{"formula": "Sr4BiTe2Br", "sg": "I4/mmm", "xc": "r²SCAN+rVV10", "electron effective mass [m0]": 0.36}
{"formula": "Zn₁₃Rh", "sg": "No. 12", "xc": "DFT-r2SCAN", "incompressibility [GPa]": 105}
{"formula": "C₃₀H₃₄", "sg": "No. 2", "xc": "r²SCAN+rVV10", "electron density-of-states effective mass [m0]": 3.7, "300 K effective density of conduction-band states NC [per cm³]": 1.8e+20, "ΔE to next CB [eV]": 1.54, "hole mass [m0]": 2.6, "mdh* [m0]": 5.7, "Nv at 300 K [per cm³]": 3.4e+20}
{"formula": "Zn₅CuPt₂", "sg": "No. 139", "xc": "DFT-r2SCAN", "hyperbolic bandwidth [eV]": 0.00, "absorptive part ε2 of the interband dielectric function averaged from 800 to 2500 nm": 23}
{"formula": "ordered Hf₀.₅Ti₀.₅Sb₀.₅As₀.₅", "sg": "No. 164", "xc": "DFT-r2SCAN", "principal component of the electric field gradient at the hafnium site [×10²¹ V/m²]": -5.61, "hafnium electric field gradient (EFG) asymmetry parameter": 0.00, "absolute value of eQV_zz/h at the hafnium nucleus [MHz]": 457, "highest NQR transition frequency for Hf [MHz]": 98.0, "principal component of the electric field gradient at the titanium site [×10²¹ V/m²]": -1.11, "titanium electric field gradient (EFG) asymmetry parameter": 0.00}
{"formula": "alpha-sodium molybdate", "xc": "DFT-r2SCAN", "shear elastic modulus [GPa]": 33.5, "Young's modulus (Y) [GPa]": 84.6, "Poisson coefficient": 0.26, "calculated density [g/cm^3]": 3.67, "incompressibility K [GPa]": 59.9, "universal anisotropy index A^U": 0.09, "experimental value": "density 3.5 g/cm³"}
{"formula": "Co₂SeO₃Cl₂", "sg": "No. 11", "xc": "r²SCAN+U+rVV10", "mdh* [m0]": 19, "Nv at 300 K [per cm³]": 2e+21, "energy separation to the next valence band of the same spin [eV]": 0.00}
{"formula": "C10H18", "sg": "P21/c", "xc": "r²SCAN with spin–orbit coupling", "valence-band spin-splitting energy [meV]": 0.00, "valence-band spin-splitting strength αv [eV Å]": 0.00, "spin splitting of the conduction band [meV]": 0.00, "conduction-band spin-splitting constant α [eV Å]": 0.00}
{"formula": "GaTb", "sg": "No. 63", "xc": "DFT-r2SCAN", "Tb 5d contribution to N(EF) in states per eV per Tb atom": 0.80, "Ga 4s contribution to N(EF) in states per eV per Ga atom": 0.007, "Ga 4p contribution to N(EF) in states per eV per Ga atom": 0.30}
{"formula": "V3Mo(PO4)6", "sg": "P1", "xc": "r²SCAN+U", "μ_Mo [μB]": 1.08}
{"formula": "PdBa₂F₆", "sg": "No. 64", "xc": "DFT-r2SCAN", "hole eff. mass (c direction) [m0]": 11, "effective hole mass parallel to b [m0]": 11}
{"formula": "ordered ScHf₀.₅Zr₀.₅As₂", "sg": "No. 10", "xc": "DFT-r2SCAN", "position of the reflectivity dip [nm]": 720, "reflectance at the dip minimum [%]": 33}